Within r2SCAN, AlSbO4 in I4_1md, tetragonal (remark: signs depend on the cell's orientation) is found to have a NLO coefficient d33 of 0.76 pm/V and a NLO coefficient d31 of 0.00 pm/V.
InAlSb2 in R3m, rhombohedral was studied in r2SCAN (remark: signs depend on the cell's orientation), where its NLO coefficient d33 equals 176 pm/V, its NLO coefficient d22 equals -115 pm/V and its NLO coefficient d31 equals -68.2 pm/V.
Within r2SCAN, YInTeS in R3m, rhombohedral (remark: signs depend on the cell's orientation) is found to have a NLO coefficient d33 of 39.9 pm/V, a NLO coefficient d22 of 24.9 pm/V and a NLO coefficient d31 of -12.4 pm/V.
Within r2SCAN, AgAlTeSe in Cc (remark: signs depend on the cell's orientation) is found to have a NLO coefficient d32 of 26.1 pm/V, a NLO coefficient d31 of -25.0 pm/V, a NLO coefficient d13 of -11.3 pm/V, a NLO coefficient d11 of -8.88 pm/V, a NLO coefficient d12 of -4.32 pm/V and a NLO coefficient d33 of 1.09 pm/V.